Calculated properties

formula  symmetry  system  functional  remark  result
ZnInGaO4  R3m  Pt on Zn's site  r²SCAN  the spin is unsure  Pt site-projected magnetic moment inside the PAW augmentation sphere, defect charge +1 0.55 μ_B
rutile TiO₂  -  substitutional Pt on the Ti site  r²SCAN  the spin is unsure  Pt site-projected magnetic moment inside the PAW augmentation sphere, defect charge +1 0.36 μ_B; Pt site-projected magnetic moment inside the PAW augmentation sphere, defect charge -1 0.34 μ_B